Compound  Space group  System  Method  Remark  Result
Ag$_4$TeO$_4$S  P2$_1$3  at 10 GPa  r2SCAN meta-GGA  -  calculated energy band gap 1.62 eV
Zn$_2$Ag$_5$  I4/mmm  -  HSE06 hybrid DFT  -  calculated energy band gap 0.00 eV
Au2CuGa  P4/mmm  -  DFT-LDA  -  calculated energy band gap 0.00 eV
MoV$_2$S$_2$Se$_4$  P3m1  -  DFT-LDA  doubtful  heat of formation -0.84 eV atom⁻¹
Na$_4$CsCl$_5$  Immm  -  r2SCAN+rVV10  -  calculated energy band gap 5.14 eV
Mn$_4$NbTi$_3$  Fmmm  -  PET-OMat-S (machine-learned potential)  -  heat of formation -0.27 eV atom⁻¹
NbHfLaO$_6$  P312  -  r2SCAN meta-GGA  -  B$_0$ 143 GPa
Sn$_3$TiS$_7$Se  R3m  -1% uniaxial strain along [0001]  r2SCAN meta-GGA  -  E$_{strain}$ 0.691 meV per atom; uniaxial stress (tension positive) -0.874 GPa
silver metasilicate  P2$_1$2$_1$2$_1$  +0.8% uniaxial strain along [010]  MACE-MPA-0+D3(BJ) (machine-learned potential)  -  E$_{strain}$ 0.080 meV per atom; uniaxial stress (tension positive) 0.223 GPa
Ni$_8$RhTi$_2$  C2/m  -  DFT (PBEsol)  -  lowest zone-center optical phonon frequency (negative if imaginary) 137.9 cm-1
CuClI  P-1  P-1 order with 54% unlike pairs  TM  -  calculated energy band gap 0.00 eV
M-type LuTaO4  C2/c  +2% biaxial strain in the (100) plane, other dimensions held  r2SCAN meta-GGA  -  calculated energy band gap 4.55 eV
Pt$_6$Ba$_2$Si  C2/m  -  HSE06 hybrid DFT  doubtful: it includes the strain energy of another functional's geometry  heat of formation -0.69 eV atom⁻¹
Al$_3$CuPtNi  Pmm2  -  r2SCAN meta-GGA  -  V/N 15.9 Å³ per atom
V$_2$SnS$_5$Te  P3m1  +0.5% biaxial strain in the (0001) plane  DFT-LDA  -  magnetic moment per atom 0.10 μB per atom
NbTi$_3$N  Pm-3m  on the lattice of Hf3NbN  r2SCAN meta-GGA  -  density of states N(E) averaged over approximately E$_F$ ± 0.2 eV 0.657 states/eV per atom; Hill-averaged shear modulus G$_H$ 47.79 GPa; Young's modulus (Voigt–Reuss–Hill average) 119.4 GPa; C11 109.8 GPa; C12 63.96 GPa; C44 77.77 GPa